Computed values

According to HSE12s, a (010)-oriented surface of IrNiY2 (Amm2) (7.7 Å film) has a density of states within about 0.2 eV of the Fermi level of 0.470 states/eV per atom.

At the HISS level, CaInLaZn (F-43m) shows a density of states within about 0.2 eV of the Fermi level of 0.342 states/eV per atom and a mean Fermi velocity of 6.290 10⁵ m/s.

At the HISS level, a (100)-oriented surface of Mo4Ta2TiW2 (C2/m) (12.8 Å film) shows a density of states within about 0.2 eV of the Fermi level of 0.519 states/eV per atom.

According to hybrid DFT (HSE06), the (110) surface of HfTiMoPd (P4mm) (9.1 Å film) has a density of states within about 0.2 eV of the Fermi level of 0.517 states/eV per atom.

According to DFT (PBEsol), a (100)-oriented surface of CoCu (P4/nmm) (7.1 Å film) has a density of states within about 0.2 eV of the Fermi level of 0.879 states/eV per atom, a spin polarisation near the Fermi level of -66.30 % and a largest spin moment on one atom of 1.747 μB.

At the DFT (r2SCAN) level, a (10-11)-oriented surface of Ag2Pd3Y3 (P63/mcm) (8.8 Å film) shows a density of states within about 0.2 eV of the Fermi level of 0.571 states/eV per atom.

According to hybrid DFT (HSE06), a (100)-oriented surface of Ga3LaNi (I-4m2) (6.3 Å film) (remark: doubtful) has a density of states within about 0.2 eV of the Fermi level of 0.461 states/eV per atom.

According to rev-vdW-DF2, BaPdAs (P-6m2) has a density of states within about 0.2 eV of the Fermi level of 0.668 states/eV per atom and a mean Fermi velocity of 4.298 10⁵ m/s.

At the DFT (PBEsol) level, As2CoRh (P21/m) shows a density of states within about 0.2 eV of the Fermi level of 0.606 states/eV per atom.

According to vdW-DF-cx, the (100) surface of Pd3Ni (I4/mmm) (5.7 Å film) has a density of states within about 0.2 eV of the Fermi level of 1.739 states/eV per atom, a spin polarisation near the Fermi level of -59.06 % and a largest spin moment on one atom of 0.969 μB.

At the DFT-LDA level, a (110)-oriented surface of CoIr4 (I4/m) (4.2 Å film) shows a density of states within about 0.2 eV of the Fermi level of 1.863 states/eV per atom, a spin polarisation near the Fermi level of -11.45 % and a largest spin moment on one atom of 0.915 μB.

According to DFT (PBEsol), a (100)-oriented surface of La4Pt4Sr (I4/m) (19.1 Å film) has a density of states within about 0.2 eV of the Fermi level of 0.616 states/eV per atom.

According to HISS, the (001) surface of NbV6Mo2 (C2/m) (8.7 Å film) has a density of states within about 0.2 eV of the Fermi level of 0.828 states/eV per atom.

At the r2SCAN+SOC level, a (010)-oriented surface of Al4CuNbRu4 (Amm2) (8.4 Å film) shows a density of states within about 0.2 eV of the Fermi level of 0.442 states/eV per atom.

At the DFT (PBEsol) level, a (001)-oriented surface of Au3Ge2Sn2 (C2/m) (6.2 Å film) shows a density of states within about 0.2 eV of the Fermi level of 0.468 states/eV per atom.

At the PBEsol+SOC level, a (001)-oriented film of Co3Fe4 (about 10 Å thick ({100} on the underlying cubic axes)) shows a density of states within about 0.2 eV of the Fermi level of 1.131 states/eV per atom, a largest spin moment on one atom of 2.918 μB and a largest orbital moment on one atom, in size of 0.105 μB.